Simulation summary

V_O defect in the interface region of a-HfO2 on a-In2O3, 0.3 Å into the amorphous In2O3 from interface 2, total charge 0, reaction: the O vacancy + H2 → 2 H on its cations
functional: HISS
remark: one path at one site in one model; not checked against measurements
backward barrier: 1.16 eV

V_O defect in the interface region of a-HfO2 on a-In3GaZn2O8, 6.4 Å into the amorphous In3GaZn2O8 from interface 1, total charge +2, reaction: H in the O vacancy + H on a nearby anion → the vacancy + H2
functional: HSE06
remark: one path at one site in one model; not checked against measurements
backward barrier: 0.78 eV

fluorinated rutile SnO2(110), with 4.7 terminal F and 4.7 bridging F per nm², etch step *SnF + *O + HF(g) + HF(g) → *SnF-F + *O-H + HF(g) (HF splitting its H-F bond over SnF and O, with a second HF as the proton's relay), periodic slab with a lateral area of 1.29 nm²
functional: HSE06-D3(BJ)//r2SCAN+rVV10
remark: not checked against measurements; a higher saddle may lie on the way; other bonds change too; sensitive to the slab's thickness; the product isn't quite the equation's; the saddle covers only a later part of the step; the saddle covers only part of the step
activation energy of the reverse reaction starting from the adsorbed products: 0.16 eV

Si dangling bond back-bonded to three Si atoms near the HfSiO4/Si(001) interface, 0.6 Å into the Si from interface 1, the upper (001) face of Si against HfSiO4, total charge 0, reaction: Si• + H2 → Si-H + H
functional: r2SCAN
remark: one path at one site in one model; the released atom ends up bonded, not free; the products have a lower arrangement; the same calculation in HSE06 missed its lab check
backward barrier: 0.05 eV
energy difference between final and initial states, E_f − Ei: 0.99 eV

an N dangling bond (backed by three Ga) near the interface of SiO2 on GaN(1-100), 0.8 Å into the GaN from interface 1, total charge 0, reaction: N• + H2 → N-H + H
functional: r2SCAN+rVV10
remark: one path at one site in one model; the products have a lower arrangement; not checked against measurements
backward barrier: 0.46 eV
energy difference between final and initial states, E_f − Ei: -0.40 eV

Si(001)-(2×1):H surface, apart from the reacting sites, reaction BH2* + H* → BH* + H2(g) (elimination from an adsorbed fragment; the group's H leaves with the other site's H) at the two atoms of one dimer (Si-BH2 and Si-H), 2.36 nm² slab cell
functional: HSE06-D3(BJ)//r2SCAN+rVV10
remark: not checked against measurements; the path's product lies well above the lowest
reverse reaction barrier relative to the adsorbed product state: 0.56 eV

V_O defect in the interface region of a-Al2O3 on a-In3GaZn2O8, 5.2 Å into the amorphous Al2O3 from interface 1, total charge +2, reaction: H in the O vacancy + H on a nearby anion → the vacancy + H2
functional: HSE06
remark: one path at one site in one model; an end point may not be fully relaxed; may include a change elsewhere in the stack; not checked against measurements
backward barrier: 1.10 eV

H-precovered 4H-SiC(000-1) surface with bilayer steps, bare only where the reaction needs open sites, reaction Si2H6(g) → SiH3* + SiH3* (dissociative adsorption; SiH3 goes to the C atom and SiH3 to the Si atom) at an atom of a step's edge and a top atom bonded to it (bare Si and bare C), 2.62 nm² slab cell
functional: RPBE//r2SCAN+rVV10
remark: r2SCAN+rVV10 missed its lab check on barriers; other bonds change too; the product isn't quite the equation's
reverse activation barrier Ea(rev): 0.78 eV

H-terminated Si(110) except at the reaction site, reaction GeH4(g) → GeH3* + H* (dissociative adsorption; GeH3 goes to the Si atom and H to the Ge atom) at two bonded surface atoms (bare Si and bare Ge), 1.25 nm² slab cell
functional: HSE06-D3(BJ)//r2SCAN+rVV10 with a CCSD(T) cluster correction
remark: r2SCAN+rVV10 missed its lab check on barriers; a lower path may exist; one fragment hasn't reached its own site; other bonds change too
reverse activation barrier Ea(rev): 1.10 eV

low-quartz SiO2 (0001) surface covered with geminal silanols at 9.7 OH groups per nm², etch step (*O)2SiF2 + HCl(g) + H2O(g) → (*O)SiClF2 + *OH + H2O(g) (HCl breaking the Si-O back bond, with H2O as the proton's relay), periodic slab with a lateral area of 1.44 nm²
functional: RPBE//r2SCAN+rVV10
remark: r2SCAN+rVV10 missed its lab check on barriers; a higher saddle may lie on the way; the saddle covers only a later part of the step; the saddle covers only part of the step
activation energy of the reverse reaction starting from the adsorbed products: 0.69 eV

H-passivated GaN(0001), reaction GaCH3(g) + H* → GaH(CH3)* (insertion in a surface bond) at a surface Ga atom, H on 3 of every 4 surface atoms, 1.05 nm² slab cell
functional: HSE06-D3(BJ)//r2SCAN+rVV10
remark: not checked against measurements; other bonds change too
reverse activation barrier Ea(rev): 1.39 eV

W(110) with 8.0 F per nm² on its terrace, etch step *WOF + *F → WOF2(g) (the W is an adatom, and takes F from the terrace), 1.13 nm² cell
functional: r2SCAN+rVV10
remark: not checked against measurements; a higher saddle may lie on the way; other bonds change too; the product is barely a minimum; the saddle may be that of another motion
activation energy of the reverse reaction, measured from the adsorbed products: 0.03 eV

oxygen vacancy (V_O) in the vicinity of the SiO2/Si(001) interface, 1.3 Å into the amorphous SiO2 from interface 1, total charge +1, reaction: Si-H-Si → Si-Si + H on a nearby anion
functional: HISS
remark: one path at one site in one model; the products have a lower arrangement; not checked against measurements
backward barrier: 1.66 eV
energy difference between final and initial states, E_f − Ei: 0.85 eV

a regular As-As bond near the interface of Al2O3 on As-terminated In0.5Ga0.5As(001), 1.2 Å into the In0.5Ga0.5As from interface 2, the lower As-terminated (001) face of In0.5Ga0.5As against Al2O3, total charge 0, reaction: As-As + H2O → As-OH + H-As
functional: HSE06
remark: one path at one site in one model; an end point may not be fully relaxed; the end is hardly a minimum; more than one step, with one saddle converged; not checked against measurements
backward barrier: 0.01 eV

near-interface Si dangling bond with three O back-bonds at SiO2/Si-strained Si0.75Ge0.25(001), 3.6 Å into the amorphous SiO2 from interface 2, total charge 0, reaction: Si-Cl + H2O → Si-OH + HCl
functional: r2SCAN
remark: one path at one site in one model; not checked against measurements
backward barrier: 1.33 eV

(111) surface of germanium with every outermost atom terminated by a single hydrogen atom, etch step (*Ge)GeF3 + HF(g) → *GeH + GeF4(g) (HF breaking the last Ge-Ge back bond; once the site has reacted with 2 HF), periodic slab with a lateral area of 1.25 nm²
functional: RPBE//r2SCAN+rVV10
remark: r2SCAN+rVV10 missed its lab check on barriers; a barrierless path may exist; may include the relief of strain in an etched pit; other bonds change too
energy barrier for the reverse reaction, starting from an intermediate: 0.74 eV

nitrogen vacancy (V_N) in the vicinity of the Si3N4/Si(001) interface, 0.1 Å into the Si from interface 1, total charge +2, reaction: H in the N vacancy → the vacancy + H on a nearby anion
functional: HISS
remark: one path at one site in one model; the products have a lower arrangement; not checked against measurements
backward barrier: 1.43 eV
energy difference between final and initial states, E_f − Ei: 1.22 eV

amorphous HfO2 with 6.7 F per nm², etch step *HfF4 + *O + HF(g) + HF(g) → *HfF4-F + *O-H + HF(g) (HF splitting its H-F bond over HfF4 and O, with a second HF as the proton's relay), at a site where one Hf atom starts bonded to O at 1.96, O at 2.03, O at 2.03, F at 2.16, F at 2.18, F at 2.25, F at 2.43 Å, 1.19 nm² cell
functional: rev-vdW-DF2//r2SCAN+rVV10
remark: not checked against measurements; a barrierless path may exist; a higher saddle may lie on the way; one patch of a glass that a learned potential made; one site of one small amorphous model; other bonds change too; the product isn't quite the equation's; the saddle covers only a later part of the step; the saddle covers only part of the step; the saddle may be that of another motion; the surface is metastable, as it has a lower form
activation energy of the reverse reaction, measured from the adsorbed products: 0.04 eV

rutile TiO2(110) after chlorination to a terminal Cl density of 2.6/nm² and a bridging Cl density of 2.6/nm², etch step *TiCl2 + HCl(g) → *TiCl2-Cl + H (on 1 O) (HCl splitting its H-Cl bond), Ti–O = 1.83/1.84/1.96/2.01 Å and Ti–Cl = 2.47/2.50 Å for one Ti of the site before the step, 1.15 nm² supercell
functional: RPBE//r2SCAN+rVV10
remark: not checked against measurements; a higher saddle may lie on the way; includes the strain of a crowded layer; other bonds change too; sensitive to the slab's thickness; the product isn't quite the equation's; the saddle covers only a later part of the step; the saddle covers only part of the step
barrier height for the reverse reaction: 0.64 eV

β-Si3N4(0001) with 6.0 NH2 and 6.0 NH per nm², reaction N-H* + Si2Cl6 → N-Si(SiCl3)Cl2* + HCl (first ligand exchange; SiCl3 = trichlorosilyl), 1.50 nm² cell
functional: HSE06-D3(BJ)//r2SCAN+rVV10
remark: r2SCAN+rVV10 missed its lab check on barriers; other bonds change too
reverse reaction barrier relative to the adsorbed product state: 1.18 eV
overall reaction barrier, maximum energy rise from any state to a subsequent state, including product desorption: 0.96 eV

V_O defect in the interface region of a-Al2O3 on a-InGaZnO4, 6.4 Å into the amorphous InGaZnO4 from interface 1, total charge 0, reaction: the O vacancy + H2 → 2 H on its cations
functional: r2SCAN
remark: one path at one site in one model; an end point may not be fully relaxed; more than one step, with one saddle converged; the path dips below its end; not checked against measurements
backward barrier: 0.89 eV

hydroxylated α-Al2O3(0001), with 15.3 bridging OH per nm², etch step *Al + *OH + HCl(g) + H2O(g) → *Al-Cl + H2O(g) + H2O(g) (HCl turning OH into H2O, with H2O as the proton's relay), 1.37 nm² cell
functional: RPBE//r2SCAN+rVV10
remark: not checked against measurements; a barrierless path may exist; a higher saddle may lie on the way; a lower path may exist; the saddle covers only a later part of the step; the saddle covers only part of the step; the saddle may be that of another motion
activation energy of the reverse reaction, measured from the adsorbed products: 0.01 eV

oxygen vacancy near the a-SiO2/a-InGaZnO4 interface (model 2), 5.4 Å into the amorphous SiO2 from interface 1, total charge 0, reaction: Si-Si + a free H atom → Si• + H-Si, or a bridge of H
functional: HSE06
remark: one path at one site in one model; a doubtful saddle; no saddle lies above both ends; not checked against measurements
backward barrier: 1.07 eV

undercoordinated In with one dangling bond, two bonds to As and one to O near the interface of Al2O3-capped, In-terminated InAs(001), 0.7 Å into the InAs from interface 2, the lower cation-terminated (001) face of InAs against Al2O3, total charge 0, reaction: In• + H2 → In-H + H
functional: LC-ωPBE
remark: one path at one site in one model; the released atom ends up bonded, not free; not checked against measurements
backward barrier: 0.11 eV

InP(100)-(2×2), ending in P dimers with one H each, etch step *In + *PH2 + HF(g) → *In-F + PH3(g) (HF turning PH2 into PH3; once the site has reacted with 1 HF), 1.39 nm² cell
functional: RPBE//r2SCAN+rVV10
remark: not checked against measurements; a spin crossing wasn't calculated; the product is barely a minimum
activation energy of the reverse reaction, measured from the adsorbed products: 0.05 eV

an O vacancy near the interface of orthorhombic Hf0.5Zr0.5O2(100) on amorphous SiO2, 1.8 Å into the orthorhombic Hf0.5Zr0.5O2 from interface 2, total charge +1, reaction: H in the O vacancy → the vacancy + H on a nearby anion
functional: r2SCAN
remark: one path at one site in one model; an end point may not be fully relaxed; not checked against measurements
backward barrier: 0.88 eV

pristine Mo(110) surface, reaction MoCl4* → MoCl3* + Cl* (further dissociation; following MoCl5 → MoCl4* + Cl*; the grafted Mo is bonded to four Mo of the surface), 1.12 nm² slab cell
functional: RPBE//r2SCAN+rVV10
remark: not checked against measurements; other bonds change too
reverse activation barrier Ea(rev): 0.66 eV

otherwise clean Ge(001) 2×1 surface with one substitutional C atom dimerised with the first atom, reaction H* + H* → H2(g) (recombinative desorption) at neighbouring atoms of two dimers in one row (Ge-H and Ge-H), 2.56 nm² slab cell
functional: rev-vdW-DF2//r2SCAN+rVV10
remark: r2SCAN+rVV10 missed its lab check on barriers; a spin crossing wasn't calculated; a structure isn't fully relaxed; its electronic state is in doubt
reverse reaction barrier relative to the adsorbed product state: 0.39 eV

threefold-coordinated Si atom bonded to two Si and one O, close to the HfO2/Si(001) interface, 0.6 Å into the Si from interface 2, the lower (001) face of Si against HfO2, total charge +1, reaction: Si-H → bare Si + H in a nearby bond
functional: HISS
remark: one path at one site in one model; the same calculation in HSE06 missed its lab check
backward barrier: 0.73 eV

a Ge dangling bond (backed by three Ge) near the interface of GeO2 on Ge(001), 0.9 Å into the Ge from interface 1, total charge 0, reaction: Ge• + HF → Ge-F + H
functional: r2SCAN
remark: one path at one site in one model; a route with other bond changes is lower; may include a change elsewhere in the stack; the end is hardly a minimum; not checked against measurements
backward barrier: 0.01 eV

Si4O5N2 on Si(001), Si dangling bond (backed by three Si, a model of the Pb1 centre) near the interface, 1.0 Å into the Si from interface 2, total charge 0, reaction: Si-H → bare Si + H on a nearby anion
functional: r2SCAN
remark: one path at one site in one model; the end is hardly a minimum; the same calculation in HSE06 missed its lab check
backward barrier: 0.01 eV
energy difference between final and initial states, E_f − Ei: 1.90 eV

an O vacancy near the interface of amorphous Al2O3 on amorphous InGaZn4O7, 1.4 Å into the amorphous InGaZn4O7 from interface 2, total charge 0, reaction: the O vacancy + H2 → 2 H on its cations
functional: r2SCAN+rVV10
remark: one path at one site in one model; not checked against measurements
backward barrier: 1.21 eV